Q: What does HSE12s give for Ba₃SrTa₂O₉ (P3̄m1) (+1% biaxial strain in the (0001) plane)?
A: The calculated minimum vertical band gap is 5.196 eV.

Q: What does HLE17 give for Cd₂SnS₂Te (P3m1) (on the lattice of Pb2SnS2Te)?
A: The calculated minimum vertical band gap is 0.462 eV.

Q: What does HSEsol give for Sr4GeSe5 (I4)?
A: The calculated minimum vertical band gap is 3.118 eV.

Task: estimate the DD-r2SCANH result for KZrF₅ (Immm) (-1.5% biaxial strain in the (001) plane).
Answer: calculated minimum vertical band gap 12.78 eV

Q: What does HSE06 give for BaYCuS₃ (Cmcm) (+3.38% shear strain between [001] and [010])?
A: The calculated minimum vertical band gap is 2.397 eV, the strain-induced change in total energy is 0.807 meV atom⁻¹ and the stress in shear is 0.352 GPa.

Task: estimate the M05-2X result for Ba6S5Te (C2/m).
Answer: calculated minimum vertical band gap 5.101 eV

Task: estimate the HSE06 result for Na₃YP₂O₈ (C2/m).
Answer: calculated minimum vertical band gap 6.706 eV

Q: What does HSE06 give for LiICl₂ (P6₃/mmc)?
A: The calculated minimum vertical band gap is 2.038 eV and the hole effective mass mh* harmonically averaged over directions is 0.960 m0.

Q: What does DD-r2SCANH give for BeZn₃Te₄ (P4̄m2)?
A: The calculated minimum vertical band gap is 2.977 eV.

Q: What does HSE06 give for Fr2RbH3 (I4/mmm) (-3% biaxial strain in the (100) plane)?
A: The calculated minimum vertical band gap is 3.007 eV.

Task: estimate the GW (G0W0 from r2SCAN) result for Al₃PAsSb (C222) (-3% uniaxial strain along [010], other dimensions held).
Answer: calculated minimum vertical band gap 1.827 eV

Task: estimate the HSE06 result for Y₃ScO₆ (R3̄).
Answer: calculated minimum vertical band gap 6.218 eV